Simulation summary

Calculations on In2AlGa3As4Sb2 (space group Cm) with PBE0+SOC yield a ΔE$_{mix}$ vs. Cm InGa$_2$As$_2$Sb and Cm InAl$_2$As$_2$Sb of 7.493 meV per atom.